DFT results

DFT-PBEsol run on Cl2HgSSb2Se (Cm, monoclinic), (100) in-plane biaxial strain of +2% finished: volume per atom = 27.2 Å^3/atom